Computed values

transition-state theory on rev-vdW-DF2//r2SCAN+rVV10 predicts that the reaction [C6H6N]* + MoO2Cl2 → Cl* + [C6H6N]MoO2Cl at a full inhibitor layer of aniline (bound by aniline → C6H6N* + ½ H2; 3.5 per nm²) on W(110)-(2×1)-O (0.5 ML, threefold hollow sites) (supercell area 1.70 nm², p_gas = 10 Pa) (remark: not checked against measurements; an unconfirmed saddle; with estimated vibrations) has a Arrhenius activation energy of the reaction from the adsorbed state (400 °C) of 1.71 eV, a log10 of the rate constant of the reaction from the adsorbed state in s⁻¹ (400 °C) of -1.0, a log10 of the reverse rate constant in s⁻¹ (400 °C) of 4.5 and a log10 of the reaction probability per collision (400 °C) of -16.0.
transition-state theory on ωB97M-V//r2SCAN+rVV10 predicts that the reaction [C8H18O3P]* + Ru(tmm)(CO)3 → [C8H18O3P]Ru(tmm)(CO)2* + CO (Ru(tmm)(CO)3 = tricarbonyl(trimethylenemethane)ruthenium) at a full inhibitor layer of octylphosphonic acid (bound by OctPO3H2 + OH* → PC8H18O3* + H2O; 4.1 per nm²) on amorphous SiO2 with 4.1 OH per 100 Å² of surface (supercell area 1.45 nm², p_gas = 10 Pa) (remark: not checked against measurements; from a constrained structure, not a true saddle; one patch of a glass that a learned potential made; the slab has a lower form; with estimated vibrations) has a Arrhenius activation energy of the reaction from the adsorbed state (250 °C) of 4.38 eV, a log10 of the rate constant of the reaction from the adsorbed state in s⁻¹ (250 °C) of -30.2 and a log10 of the reaction probability per collision (250 °C) of -42.5.
transition-state theory on HSE06-D3(BJ)//r2SCAN+rVV10 predicts that the reaction O-H* + HfCp(NMe2)3 → O-Hf(C5H5)(NMe2)2* + HNMe2 (HfCp(NMe2)3 = (cyclopentadienyl)tris(dimethylamido)hafnium) at a full inhibitor layer of 1,2,4-triazole (bound by triazole + OH* → C2H2N3* + H2O; 4.2 per nm²), less one molecule per cell, on amorphous HfO2 with 6.7 OH per 100 Å² of surface (supercell area 1.19 nm², p_gas = 10 Pa) (remark: not checked against measurements; a surface atom is drawn up, over an unknown barrier; from a constrained structure, not a true saddle; one patch of a glass that a learned potential made; the top may be a constrained point on the way into the layer; with estimated vibrations) has a Arrhenius activation energy of the reaction from the adsorbed state (250 °C) of 1.37 eV, a log10 of the rate constant of the reaction from the adsorbed state in s⁻¹ (250 °C) of -4.0, a log10 of the reverse rate constant in s⁻¹ (250 °C) of 2.4 and a log10 of the reaction probability per collision (250 °C) of -13.3.
transition-state theory on optB88-vdW//r2SCAN+rVV10 gives the reaction Ru(tmm)(CO)3 → Ru(tmm)(CO)2* + CO* (Ru(tmm)(CO)3 = tricarbonyl(trimethylenemethane)ruthenium) at a full inhibitor layer of 1,3-diisopropylimidazol-2-ylidene (bound by IiPr → C9H15N2* + ½ H2; 1.7 per nm²) on bare (100) face of TiN (supercell area 1.78 nm², p_gas = 10 Pa) (remark: not checked against measurements; from a constrained structure, not a true saddle; its electronic state is in doubt; with estimated vibrations) a Arrhenius activation energy of the reaction from the adsorbed state (250 °C) of 1.08 eV, a log10 of the rate constant of the reaction from the adsorbed state in s⁻¹ (250 °C) of 2.7, a log10 of the reverse rate constant in s⁻¹ (250 °C) of 8.5 and a log10 of the forward rate per site in s⁻¹, ignoring the reverse reaction (250 °C) of -3.0.
transition-state theory on r2SCAN+rVV10 gives the reaction HfCl4 → HfCl4* (between the inhibitors) at a full inhibitor layer of (dimethylamino)trimethylsilane (bound by SiMe3(NMe2) → SiC5H14N* + ½ H2; 2.2 per nm²) on bare Ru(10-10) slab (supercell area 0.92 nm², p_gas = 10 Pa) (remark: not checked against measurements; from a constrained structure, not a true saddle; r2SCAN+rVV10's magnetism here may be an artefact; the top may be a constrained point on the way into the layer; with estimated vibrations) a Arrhenius activation energy of the reaction from the adsorbed state (250 °C) of 0.48 eV, a log10 of the prefactor of the reaction from the adsorbed state in s⁻¹ (250 °C) of 13.5, a log10 of the rate constant of the reaction from the adsorbed state in s⁻¹ (250 °C) of 8.9, a log10 of the reverse rate constant in s⁻¹ (250 °C) of -5.7 and a log10 of the reaction probability per collision (250 °C) of -0.7.
transition-state theory on optB88-vdW//r2SCAN+rVV10 predicts that the reaction Ru(EtCp)2 → C14H17Ru* + H* (by C-H scission; Ru(EtCp)2 = bis(ethylcyclopentadienyl)ruthenium) at a full inhibitor layer of (dimethylamino)dimethyl(octyl)silane (bound by SiMe2(nOct)(NMe2) → SiC12H28N* + ½ H2; 1.3 per nm²), less one molecule per cell, on bare Cu(111) (1.48 nm² cell, gas at 10 Pa) (remark: not checked against measurements; with estimated vibrations) has a Arrhenius activation energy of the reaction from the adsorbed state (250 °C) of 1.53 eV, a log10 of the rate constant of the reaction from the adsorbed state in s⁻¹ (250 °C) of -0.8, a log10 of the reverse rate constant in s⁻¹ (250 °C) of 2.9 and a log10 of the reaction probability per collision (250 °C) of -5.0.
transition-state theory on rev-vdW-DF2//r2SCAN+rVV10 predicts that the reaction N-H* + Cu(dmap)2 → N-Cu(dmap)* + Hdmap (Cu(dmap)2 = bis(1-dimethylamino-2-propoxo)copper) on a-Si3N4 with 4.3 NH2/nm² and 4.3 NH/nm² (supercell area 2.33 nm², p_gas = 10 Pa) (remark: this method missed its lab check on sticking probabilities; its edge-sharing tetrahedra may be unusually reactive; one patch of a glass that a learned potential made; the slab has a lower form) has a Arrhenius activation energy of the reaction from the adsorbed state (250 °C) of 0.70 eV, a log10 of the rate constant of the reaction from the adsorbed state in s⁻¹ (250 °C) of 4.9, a log10 of the reverse rate constant in s⁻¹ (250 °C) of 11.0 and a log10 of the reaction probability per collision (250 °C) of -3.5.
transition-state theory on r2SCAN+rVV10 gives the reaction Ru(EtCp)* + H2 → RuH* + EtCpH on AlN(0001), with NH2 on three in four of the top Al atoms and NH3 on the rest, carrying the product of N-H* + Ru(EtCp)(dmpd) → N-Ru(EtCp)* + Hdmpd (1.00 nm² cell, gas at 10 Pa) (remark: not checked against measurements; a lower path may exist; a structure isn't fully relaxed; the polar slab has an unscreened field; the precursor's own reaction is doubtful; the saddle covers only part of the step; the saddle may be that of another motion) a Arrhenius activation energy of the reaction from the adsorbed state (250 °C) of 2.07 eV, a log10 of the prefactor of the reaction from the adsorbed state in s⁻¹ (250 °C) of 11.9, a log10 of the rate constant of the reaction from the adsorbed state in s⁻¹ (250 °C) of -8.1, a log10 of the reverse rate constant in s⁻¹ (250 °C) of 5.6 and a log10 of the forward rate per site in s⁻¹, ignoring the reverse reaction (250 °C) of -14.5.
transition-state theory on HSE06-D3(BJ)//r2SCAN+rVV10 gives the reaction Ru(PhEt)(Et-chd) → Ru(PhEt)* + Et-chd (Ru(PhEt)(Et-chd) = (1-ethyl-1,4-cyclohexadiene)(ethylbenzene)ruthenium) on native cobalt oxide, modelled as wurtzite CoO(0001) with 5.7 bridging OH/nm² (supercell area 1.40 nm², p_gas = 10 Pa) (remark: r2SCAN+rVV10 missed its lab check on sticking probabilities; a lower path may exist; crowded by its periodic images) a Arrhenius activation energy of the reaction from the adsorbed state (250 °C) of 1.47 eV and a log10 of the rate constant of the reaction from the adsorbed state in s⁻¹ (250 °C) of -0.4.
transition-state theory on ωB97M-V//r2SCAN+rVV10 gives the reaction [C2H5O]* + HfCl4 → Cl* + [C2H5O]HfCl3 at a full inhibitor layer of ethanol (bound by EtOH + OH* → C2H5O* + H2O; 3.4 per nm²) on amorphous MoO3 with 4.1 OH per nm² (a model of molybdenum's native oxide) (1.46 nm² cell, gas at 10 Pa) (remark: not checked against measurements; from a constrained structure, not a true saddle; its electronic state is in doubt; one patch of a glass that a learned potential made; with estimated vibrations) a Arrhenius activation energy of the reaction from the adsorbed state (250 °C) of 0.92 eV and a log10 of the rate constant of the reaction from the adsorbed state in s⁻¹ (250 °C) of 4.2.
transition-state theory on r2SCAN+rVV10 predicts that the reaction Hf(NMe2)4 → C8H23HfN4* + H* (by C-H scission; Hf(NMe2)4 = tetrakis(dimethylamido)hafnium) at a full inhibitor layer of aniline (bound by aniline → C6H6N* + ½ H2; 3.0 per nm²), less one molecule per cell, on bare Rh(111) slab (supercell area 0.99 nm², p_gas = 10 Pa) (remark: not checked against measurements; r2SCAN+rVV10's magnetism here may be an artefact; with estimated vibrations) has a Arrhenius activation energy of the reaction from the adsorbed state (250 °C) of 0.29 eV, a log10 of the prefactor of the reaction from the adsorbed state in s⁻¹ (250 °C) of 13.1, a log10 of the rate constant of the reaction from the adsorbed state in s⁻¹ (250 °C) of 10.3, a log10 of the reverse rate constant in s⁻¹ (250 °C) of 7.3 and a log10 of the reaction probability per collision (250 °C) of 0.0.
transition-state theory on rev-vdW-DF2//r2SCAN+rVV10 gives the reaction [C2H3O2]* + MoCl5 → Cl* + [C2H3O2]MoCl4 at a full inhibitor layer of acetic acid (bound by AcOH + OH* → C2H3O2* + H2O; 3.4 per nm²), less one molecule per cell, on amorphous WO3 with 4.1 × 10¹⁴ OH/cm² (model of W native oxide) (supercell area 1.46 nm², p_gas = 10 Pa) (remark: not checked against measurements; from a constrained structure, not a true saddle; one patch of a glass that a learned potential made; with estimated vibrations) a Arrhenius activation energy of the reaction from the adsorbed state (400 °C) of 1.31 eV, a log10 of the rate constant of the reaction from the adsorbed state in s⁻¹ (400 °C) of 3.4, a log10 of the reverse rate constant in s⁻¹ (400 °C) of 5.9 and a log10 of the reaction probability per collision (400 °C) of -7.5.